First-principles data

HSE06 on r2SCAN geometries predicts that a Zn atom (bonded to 5 O; 2.40 Å from the defect) at interstitial H (charge +1; as a hydroxyl; nearest metals Zn at 2.2 Å, Zn at 2.4 Å, Zn at 2.7 Å, In at 2.7 Å and In at 2.9 Å) in amorphous InGaZnO₄ (remark: such values missed their lab check; a learned potential made the glass) has a zinc-67 quadrupolar coupling C_Q of 20.7 MHz.
r2SCAN predicts that a substitutional copper impurity at the hafnium site (CuHf) in ordered Hf₀.₅Zr₀.₅O₂ in Pc (an ordered alloy, in its lowest form at each charge) (remark: not checked against measurements) has a (2−/−) double acceptor level above the valence band of 1.25 eV, a ∂(ε(-1/-2) − E_VBM)/∂P of 13 meV/GPa and a d(E_C − E_T)/dp, -1/-2 level of 0 meV/GPa.
r2SCAN + defect scattering theory gives a native silicon interstitial (Siᵢ) in Zr₂Si in I4/mcm (remark: not checked against measurements) an average residual resistivity per at.% over crystal directions, dilute limit of 36.4 μΩ cm per at.%, a specific residual resistivity along the a axis (dilute limit) of 44.9 μΩ cm per at.% and a residual resistivity increase per at.% of defects along [001], dilute limit of 19.4 μΩ cm per at.%.
r2SCAN+rVV10 predicts that the band of the O-C stretch of CH3 bonded to O (mixed with the skeletal bend at Si bonded to C, two O and Si; 3 modes per cell) at the reacting site after the step Si-H* + Si(nPr)(OMe)3 → Si-Si(nPr)(OMe)2* + MeOH on Si(100)-(2×1), with one H on each dimer atom (1.2 nm² cell) (remark: not checked against measurements; this method's intensities are noisy on Si and Ge, and weak ones by twofold or more; the product may have lower forms) has an infrared band strength per cell for out-of-plane polarisation of 41 km/mol.
r2SCAN on r2SCAN+rVV10 geometries gives one NH3 molecule in amorphous SiO2 (at one cell's lowest site, centred 2.48 Å from the nearest atom of the undisturbed glass, closest contact N to Si 2.02 Å) (remark: not checked against measurements; a learned potential made the glass) a ΔE_sol (free gas → dissolved state, negative if exothermic) of -0.63 eV.
r2SCAN+rVV10 gives a polar o-phase (Pca21) HfO₂ (011) film with 8 layers of metal ions and vacuum on both sides (polar axis c, with 1 NH3 taken up on each face per 37 Å² cell) (remark: the same calculation in HSE06 missed its lab check; it may have no barrier to the lower form; sensitive to the arrangement of H; only metastable; the k-mesh can miss a band edge) a bulk-referenced ionization potential of the positively polarized surface of 5.46 eV and an ionisation energy from the bulk band edge (polarisation's negative face) of 7.87 eV.
r2SCAN-D4//ωB97X-D3(BJ) predicts that the gas-phase dissociative electron attachment e⁻ + Hf(NMe2)3(OEt) → Hf(NMe2)3 + OEt⁻ (remark: not checked against measurements) has a thermochemical onset at 0 K of 3.53 eV.
RPBE//rev-vdW-DF2 predicts that the loss of one H atom from adsorbed SiH₃F to the Mo(111) surface, leaving SiH₂F* and H* (remark: it probably has a faster way to split) has a forward activation barrier from the adsorbed reactant of 0.04 eV and an energy of the activated complex relative to the reactant in the gas phase of -0.88 eV.
r2SCAN predicts that LuAu3Al7 in R-3c (r2SCAN structure) has a ballistic conductance per unit area across the (0001) plane of 0.184 ×10¹⁵ S/m², a ballistic conductance per unit area across the (101̄0) plane of 0.312 ×10¹⁵ S/m², a ballistic conductance per unit area across the (112̄0) plane of 0.304 ×10¹⁵ S/m² and a ballistic conductance per unit area across the (101̄1) plane of 0.296 ×10¹⁵ S/m².
r2SCAN+rVV10 predicts that V single atom on pristine 1T-phase PtS₂ monolayer, free-standing (at the transition state for passing through) has a distance of the atom from the monolayer mid-plane of 0.01 Å, a net atomic charge of V from Bader analysis of 1.51 e, a Hirshfeld spin population of V, N↑ − N↓ of 1.02 μ_B, a total magnetic moment of 1 μ_B, a minimum V–S separation of 2.22 Å and a minimum V–Pt separation of 2.34 Å.
transition-state theory on rev-vdW-DF2//r2SCAN+rVV10 predicts that tetrakis(dimethylamido)hafnium adsorbed on a full inhibitor layer of 1,3-dimethylimidazol-2-ylidene (bound by IMe → C5H7N2* + ½ H2; 3.8 per nm²) on clean Ru(0001) (1.57 nm² cell, gas at 10 Pa) (remark: not checked against measurements; with estimated vibrations) has a base-10 logarithm of the equilibrium fractional coverage of the intact adsorbate at 250 °C, without reactions of -10.4.
scalar-relativistic LDA gives a neutral F atom interacting with a neutral Ar atom in vacuum (lowest electronic state found, relative to the separate atoms) (remark: not checked against measurements) an interatomic potential at 2.4 Å of -0.477 eV.